First-principles data

wurtzite gallium mononitride [#186], B–N defect pair (B_{Ga}–N_{i}), charge +2, spin 1/2, about Cs symmetry, nucleus: Ga with 4 N at 1.91 to 1.94 Å, 4.05 Å from the atom with the most spin by DFT-HSE06 (remark: the isotropic part lacks core polarization) → principal ⁶⁹Ga hyperfine value (smallest in size) 14.0 MHz, principal ⁶⁹Ga hyperfine value (middle in size) 14.1 MHz, principal ⁶⁹Ga hyperfine value (largest in size) 19.8 MHz
β-Ga2O3 [C2/m], Na on Ga's site, charge -1, spin 1/2, on the Ga site with 6 O at a mean 2.00 Å, about C1 symmetry, nucleus: Ga with 6 O at 1.94 to 2.07 Å, 4.45 Å from the atom with the most spin by DFT-HSE06 (remark: the isotropic part lacks core polarization) → principal ⁶⁹Ga hyperfine value (smallest in size) -4.73 MHz, principal ⁶⁹Ga hyperfine value (middle in size) -6.91 MHz, principal ⁶⁹Ga hyperfine value (largest in size) -7.16 MHz
InGaZnO4 (indium gallium zinc oxide) [#10], vacancy–H defect pair (Vac_{Ga}–H_{i}), Ga and Zn ordered in rows, charge -1, spin 1/2, about C1 symmetry, nucleus: Ga with 5 O at 1.89 to 2.15 Å, 3.86 Å from the atom with the most spin by DFT-HSE06 (remark: this charge is never the stable one; the isotropic part lacks core polarization) → principal ⁶⁹Ga hyperfine value (smallest in size) -9.80 MHz, principal ⁶⁹Ga hyperfine value (middle in size) -14.1 MHz, principal ⁶⁹Ga hyperfine value (largest in size) -14.6 MHz
ZB gallium monoarsenide, Ga vacancy defect, charge -2, spin 1/2, about C3v symmetry, nucleus: Ga with 4 As at 2.45 to 2.46 Å, 6.21 Å from the atom with the most spin, mean of 3 alike by DFT-HSE06 (remark: sensitive to the k-mesh; the isotropic part lacks core polarization) → principal ⁶⁹Ga hyperfine value (smallest in size) 1.22 MHz, principal ⁶⁹Ga hyperfine value (middle in size) 1.75 MHz, principal ⁶⁹Ga hyperfine value (largest in size) 9.88 MHz
zinc-blende gallium monophosphide [#216], Ga self-interstitial, charge +2, spin 1/2, about Td symmetry, nucleus: Ga with 4 P at 2.41 Å and 6 Ga at 2.87 Å, part of the defect and with the most spin by DFT-HSE06 (remark: the isotropic part lacks core polarization) → principal ⁶⁹Ga hyperfine value (smallest in size) 4460 MHz, principal ⁶⁹Ga hyperfine value (middle in size) 4460 MHz, principal ⁶⁹Ga hyperfine value (largest in size) 4460 MHz